{"compound": "Sr2SeS5", "space_group": "P1, No. 1", "method": "r2SCAN", "average S nearest-neighbor distance [Å]": 2.139}
{"compound": "FrTl2NbSeS3", "space_group": "Cm, No. 8", "method": "r2SCAN", "average S nearest-neighbor distance [Å]": 2.278, "average Se nearest-neighbor distance [Å]": 2.438}
{"compound": "Al2Ga2TeSSe4", "space_group": "Pm, No. 6", "method": "r²SCAN+D3(BJ)", "remark": "doubtful", "average S nearest-neighbor distance [Å]": 2.250}
{"compound": "LaAuS3", "space_group": "P2_1/m, No. 11", "method": "r2SCAN", "average S nearest-neighbor distance [Å]": 2.373}
{"compound": "InGaSeS", "space_group": "Pm, No. 6", "method": "r2SCAN", "average S nearest-neighbor distance [Å]": 2.278, "average Se nearest-neighbor distance [Å]": 2.384}
{"compound": "Ba4Si2Se3S5", "space_group": "P1", "method": "r2SCAN", "average S nearest-neighbor distance [Å]": 2.129}
{"compound": "NaLa2TaS6", "space_group": "P2_1/c, No. 14", "method": "r2SCAN", "average S nearest-neighbor distance [Å]": 2.449}
{"compound": "SbS2", "space_group": "C2/m, No. 12", "method": "r²SCAN+D3(BJ)", "average S nearest-neighbor distance [Å]": 2.267}
{"compound": "In2Ga2Se3S", "space_group": "Pm, No. 6", "method": "r2SCAN", "average S nearest-neighbor distance [Å]": 2.196, "average Se nearest-neighbor distance [Å]": 2.419}